Simulation summary

crystal	symmetry	system	functional	remark	result
amorphous oxide of In and Zn in the atomic ratio 1:3	-	O atom (bonded to 1 In and 3 Zn; 3.80 Å from the defect) at an O vacancy (charge 0; the missing O was bonded to 3 In and 1 Zn; nearest metals In at 1.8 Å, In at 2.0 Å, Zn at 2.5 Å, In at 2.7 Å and In at 3.5 Å)	HSE06 on r²SCAN geometries	such values missed their lab check; a learned potential made the glass; it may ionize in a larger cell	¹⁷O quadrupolar coupling constant C_Q 3.82 MHz
CF₃C(O)₂CHC(CF₃)O on Rh(100)	-	-	rev-vdW-DF2	-	shortest O-Rh distance (adsorbate O, surface Rh) 1.99 angstrom; shortest C-Rh distance (adsorbate C, surface Rh) 2.08 angstrom; largest O-C bond length inside the adsorbate 1.44 angstrom; maximum C–C bond distance in the adsorbate 1.57 angstrom; largest C-F bond length inside the adsorbate 1.35 angstrom
monoclinic HfO2	P21/c	C on O's site next to Sc on Hf's site, charge 0, spin 1/2, on the O site with 3 Hf at a mean 2.08 Å, about C1 symmetry, nucleus: O with 1 C at 1.39 Å, 1 Sc at 2.11 Å and 2 Hf at 2.23 to 2.73 Å, 1.39 Å from the atom with the most spin	HSE06	-	¹⁷O HFC principal value Aii (lowest in magnitude) 4.04 MHz; ¹⁷O principal hyperfine coupling constant (middle by magnitude) 6.21 MHz; ¹⁷O principal hyperfine coupling constant (largest in magnitude) -50.4 MHz; A_iso^core(¹⁷O) 14.7 MHz
splitting of surface-bound SiH₂I₂ into adsorbed SiH₂I and one iodine adatom on the silicon-terminated (111) face of NiSi₂ precovered with 8.7 chlorine atoms per square nanometer	-	1.15 nm² cell	RPBE//rev-vdW-DF2	the barrier may be too high, as the path starts above the reactants' lowest state; the surface itself rearranges; the layer rearranges into a higher form than its reference, and a lower one may exist	transition-state energy relative to the gas-phase reactant 4.14 eV
AlN	-	Y_Al-Hf_Al complex, in its lowest form at each charge	DD-r²SCAN	not checked against measurements	relaxation volume ΔV_rel of the 0 charge state 22.3 Å^3; biaxial strain coefficient of the formation energy, (001) plane, tensile strain positive, charge state q = 0 -508 meV/%; rate of change of the formation energy with uniaxial-stress tensile strain along [100], q = 0, lowest value over orientations -194 meV/%; dE_f/dε for uniaxial stress ∥ [100] (ε > 0 in tension, q = 0, max. over orientations) -167 meV/%
amorphous Cu2Al3	-	melt-quenched, atoms at rest	r²SCAN + Kubo-Greenwood on PBEsol geometries	this method missed its lab check on glasses; a learned potential made the glass	ρ0 60.5 μΩ cm
a-InGaZnO (In:Ga:Zn = 3:2:1)	-	O atom (bonded to 4 In; 3.43 Å from the defect) at an O vacancy (charge 0; the missing O was bonded to 1 In, 1 Ga and 1 Zn; nearest metals In at 1.8 Å, Ga at 2.5 Å, Zn at 2.6 Å, Zn at 2.7 Å and In at 3.3 Å)	r2SCAN	such values missed their lab check; a learned potential made the glass; it may ionize in a larger cell	¹⁷O quadrupolar coupling constant C_Q -1.62 MHz; EFG asymmetry parameter η 0.52
bromellite (BeO)	-	B_Be-B_Be complex, in its lowest form at each charge	HSE06	not checked against measurements	P_min (q = 0), lowest principal value of the elastic dipole tensor Pij (P > 0 for expansion) -11.0 eV; second-largest principal component of the elastic dipole tensor for charge state 0 (positive if the defect expands the lattice) -0.2 eV; largest eigenvalue of the defect force-dipole tensor at charge 0 (positive when the defect expands the lattice) 21.1 eV
lone Co adatom on the Mg-alloyed Cu(111) surface, with Mg in 25% of top-layer sites	-	-	transition-state theory on PBEsol with r²SCAN+rVV10's prefactor	not checked against measurements; the added element's arrangement is assumed; the prefactor is assumed, and may be tenfold off	exchange rate per path with a surface atom at 25 °C 0.0090 s⁻¹; exchange rate per path with a surface atom at 100 °C 8.3 s⁻¹; exchange rate per path with a surface atom at 250 °C 20000 s⁻¹; exchange rate per path with a surface atom at 400 °C 1.5e+06 s⁻¹
one CH4 molecule on free-standing pristine hexagonal bilayer SiO2	-	at the transition state for passing through	r²SCAN+rVV10	-	pore expansion, average in-plane shift of the nearest O atoms away from the guest 0.14 angstrom
Si	-	Se_Si-Pt_Si complex, net spin 1 μB at charge +1 and 2 μB at charge 0	HISS	the spin is unsure; such values missed their lab check	Franck–Condon energy EFC in final charge state +1, from the ground-state geometry of initial charge state 0 0.15 eV; Huang–Rhys factor in charge state +1, starting from the geometry of charge state 0 6.7; 1D effective phonon energy ħΩ, charge +1, +1/0 CCD 22 meV; Franck–Condon energy EFC in final charge state 0, from the ground-state geometry of initial charge state +1 0.14 eV; Huang–Rhys factor in charge state 0, starting from the geometry of charge state +1 6.5; 1D effective phonon energy ħΩ, charge 0, +1/0 CCD 21 meV
interstitial nitrogen impurity just beneath the (100) face of molybdenum	-	1.3 N atoms/nm², most stable site 2.15 to 4.3 Å deep	RPBE on rescaled rev-vdW-DF2 geometries	the same calculation in rev-vdW-DF2 missed its lab check on pure metals	energy of absorption per N atom from NH₃ gas with release of 3/2 H₂ gas (negative if exothermic) 1.52 eV
a-InGaZnO (In:Ga:Zn = 4:1:1)	-	In atom (neighbours O at 2.05, 2.09 and 2.14 Å; nearest metal Zn at 3.14 Å; 1.86 Å from the defect) with the most spin in its sphere at an O vacancy with one H 4.2 Å away (charge 0; as H on metal; the missing O was bonded to 1 In and 2 Ga; the metals nearest to the vacant site are In at 1.9 Å, Zn at 2.0 Å, In at 2.4 Å, In at 2.5 Å and Ga at 3.4 Å)	HSE06 on r²SCAN geometries	a learned potential made the glass; the structure isn't a minimum in HSE06; this form is never the stable one in HSE06	l = 0 component of the spin population in the atom's PAW augmentation sphere 0.133 electrons; p-orbital spin population in the atom's PAW sphere 0.094 electrons; d contribution to the atomic spin moment inside the PAW sphere 0.001 electrons
amorphous In-Ga-Zn oxide (In:Ga:Zn = 5:1:6)	-	O atom (bonded to 1 In and 3 Zn; 3.03 Å from the defect) at an O vacancy holding one H (charge -1; as H on metal; the missing O was bonded to 4 Zn; nearest metals Zn at 1.8 Å, Zn at 1.9 Å, Zn at 2.1 Å, Zn at 2.1 Å and Ga at 3.5 Å)	LAK on r²SCAN geometries	such values missed their lab check; a learned potential made the glass; it may ionize in a larger cell; metals trap two of the electrons, and in HSE06 such forms are almost never as stable as charge +1	¹⁷O quadrupolar coupling constant C_Q 1.91 MHz
the aqueous cleavage of the Si-C bond of Si(OH)-CH2 at a corner of the cage Si4(CH2)6, whose other corners bear H (a cluster model of SiC) by OH⁻	-	3 further explicit waters, etchant at 1 mol/L, associative path	ωB97M-V/C-PCM//B3LYP-D4	this method missed its lab check	free energy of activation ΔG_act (25 °C, max. rise from reactants or any prior minimum) 122.1 kJ mol⁻¹; log10 k (Eyring, per bond, k in s⁻¹, 25 °C, 1 M etchant) -8.6
zinc blende AlN with Sr on 25% of the cation sites and Sn on 25% of the cation sites	-	stress-free, one quasi-random Al24Sr12Sn12N48 cell	r²SCAN+rVV10	-	V per cation 27.44 Å^3
pristine TiN(100)	-	one impact of a neutral 25 eV O atom, incident along the normal, aimed at a point 0.1 Å from the highest Ti atom, on a line that passes 0.10 Å from Ti 0.2 Å below the top and 0.10 Å from N 2.2 Å below the top, slab at 0 K, at the moment of the greatest force on the projectile	r²SCAN molecular dynamics	the pseudopotentials make the closest collision's repulsion too high; one trajectory, not a mean	force felt by the impacting particle 124.3 eV/Å; projectile distance to the closest titanium atom 1.03 angstrom; projectile depth below the topmost host atom (negative if above) -0.88 angstrom; E_kin,proj 2.78 eV
H loss from SiH₃N(CH₃)₂* to form SiH₂N(CH₃)₂* and H* on the Si-terminated (111) facet of C54-type TiSi₂ already bearing 10.3 Cl adatoms per nm²	-	1.36 nm² cell	rev-vdW-DF2	this method missed its lab check on clean surfaces' barriers; the layer has a lower arrangement that the search missed; the surface itself rearranges; counts from the reactant's rearranged layer; the top may be too high, as its layer is in a higher form than the reactant's; may include a further rebuilding of the surface	transition-state energy relative to the gas-phase reactant 0.94 eV
bilayer of MoSSe (Se-Mo-S from the bottom) on MoSSe (S-Mo-Se from the bottom) sliding from AbA BcB to AbA CaC stacking	-	under a vertical pressure of 1 GPa, sites lettered from the bottom, anions in capitals	rev-vdW-DF2	not checked against measurements; sensitive to the choice of valence shells	interlayer slip barrier 21.45 meV per unit cell; E_barrier/A for interlayer sliding 2.377 meV/Å²; peak shear stress between the layers 644 MPa
GaN	-	Ca_Ga-As_N complex, charge +2, spin 1/2, about C1 symmetry, nucleus: Ga with 3 N at 1.91 to 1.93 Å and 1 As at 2.36 Å, 2.36 Å from the atom with the most spin	HSE06	-	⁶⁹Ga quadrupole coupling constant 26.1 MHz; EFG asymmetry parameter η 0.14; net unpaired spin inside the atomic Voronoi polyhedron 0.031 electrons; p-orbital spin population in the atom's PAW sphere 0.014 electrons; integrated d spin density inside the atomic PAW sphere 0.006 electrons
an intermediate of the gas-phase oxidative addition Pt(CH3)2 + PH3 → PtH(CH3)2(PH2)	-	singlet, with both the old and the new bonds	r²SCAN-D4//ωB97X-D3(BJ)	not checked against measurements; strong spin-orbit coupling is left out	enthalpy relative to the separated reactants at 298 K -89.6 kJ mol⁻¹
Mg-on-Ga substitution near the Si₃N₄/polar GaN interfaces	-	0.9 Å into the GaN from interface 1, the Ga face, (0001), of GaN against Si3N4	r2SCAN	one site in one model; the same calculation in HSE06 missed its lab check	0/-1 trap level above the GaN valence band edge 0.56 eV
the aqueous oxidation of the Si-Ge bond of SiH(GeH3)2-GeH3 (a cluster model of SiGe) by H2O2 with HF	-	3 further explicit waters, etchant at 1 mol/L, its parts already together, multistep oxidation	PBE0-D3(BJ)/SMD//B3LYP-D4	this method missed its lab check; ωB97M-V's barriers for Ge and SiGe are far above those from measured etch rates	free energy of activation ΔG_act (25 °C, max. rise from reactants or any prior minimum) 122.1 kJ mol⁻¹; log₁₀(k_TST/s⁻¹) per bond (25 °C, [preassociated etchant] = 1 M) -8.6
GaN(101̄0) clean surface	-	neutral Sb atom on N's site, 1.32 nm² cell	HSE06-D3(BJ)//r²SCAN+rVV10	r2SCAN+rVV10 missed its lab check	segregation energy from the sixth atomic layer to the top atomic layer, negative if favourable -5.22 eV; energy change on moving the atom from the sixth to the fourth layer -0.18 eV
C	Fd-3m	As on C's site next to Be on C's site, in its lowest form at each charge	r2SCAN	-	lowest of the three principal elastic dipole components, charge -1, Fermi level pinned to the VBM (positive = lattice dilation) 35.7 eV; median eigenvalue of Pij for q = -1 and EF = Ev (positive = lattice expansion) 41.7 eV; highest elastic dipole principal value for the defect with charge -1, Fermi level at the top of the valence band (expansion positive) 41.7 eV
the reaction SiH3Cl* → SiH3* + Cl* on Ni-terminated δ-Ni2Si(100) (axes b < a < c) precovered with 13.4 Si per nm²	-	1.05 nm² cell	rev-vdW-DF2	not checked against measurements; the surface itself rearranges	reaction energy at infinite separation of the adsorbed species -1.36 eV
ordered Hf₀.₅Zr₀.₅O₂	Pc	Zn_Hf center, polar orthorhombic phase, Hf and Zr in alternate (001) planes, charge -1, spin 1/2, about C1 symmetry, nucleus: Zr with 7 O at 2.01 to 2.28 Å, 2.28 Å from the atom with the most spin	DD-PBE0 on HSE06 geometries	this charge is never the stable one	⁹¹Zr nuclear quadrupole coupling constant (NQCC) -36.3 MHz; net unpaired spin inside the atomic Voronoi polyhedron -0.010 electrons
reaction CHCHCHCHC* → CHCHCHC* + CH* on Al/Cu-terminated η2-CuAl(001) (axes b < c < a)	-	-	RPBE//rev-vdW-DF2	-	activation barrier relative to the adsorbed reactant 1.66 eV
WBr₅ on Si-terminated tetragonal WSi₂(112) in the presence of preadsorbed iodine (5.6 × 10¹⁴ atoms/cm²)	-	1.24 nm² cell	RPBE//rev-vdW-DF2	the same calculation in rev-vdW-DF2 missed its lab check on clean surfaces; the surface itself rearranges; the layer has a lower arrangement that the search missed; may include a further rebuilding of the surface; it binds differently on the clean surface	adsorption energy penalty vs. the clean surface (positive = weaker binding) 2.07 eV
germanium (100) surface in the 2×1 reconstruction with one bromine atom at each end of every dimer	-	etch step (*Ge)2GeBr2 → the surface without it + GeBr2(g) (GeBr2 leaving; once the site has reacted with 1 Br2), 1.28 nm² cell	RPBE//r²SCAN+rVV10	r2SCAN+rVV10 missed its lab check on barriers; a lower path may exist; includes the strain of a crowded layer; one ligand starts as a bridge to another atom; other bonds change too	activation barrier 0.43 eV; backward activation energy Ea,b (adsorbed products as reference) 2.02 eV; overall reaction barrier, taken as the greatest climb from any state to a later one on the energy profile including desorption 0.43 eV
amorphous oxide of Ga and Zn in the atomic ratio 1:5	-	O atom (bonded to 4 Zn; to 5 Zn without the defect; 3.57 Å from the defect) at an O vacancy holding two H (charge 0; as two H on metals; the missing O was bonded to 1 Ga and 3 Zn; nearest metals Ga at 1.6 Å, Zn at 2.1 Å, Zn at 2.2 Å, Zn at 3.0 Å and Zn at 3.5 Å)	r2SCAN	such values missed their lab check; a learned potential made the glass; includes a lasting rearrangement of the glass	¹⁷O quadrupolar coupling constant C_Q -3.01 MHz; EFG asymmetry parameter η 0.84
near-interfacial V_O defect with one N atom added, a-HfO₂ on a-SiO₂	-	1.2 Å into the amorphous HfO2 from interface 1	HISS	one site in one model; a nearby site is lower; a lower state of another sort isn't counted; a lower structure may be missing; not checked against measurements	passivation reaction energy referenced to N₂ molecules, with the Fermi level at mid-gap of amorphous HfO₂ (negative = exothermic) 0.60 eV; ΔE of the reaction defect + NH₃ → passivated defect + 3/2 H₂ at EF = midgap of amorphous HfO₂ (ΔE < 0 exothermic) 1.83 eV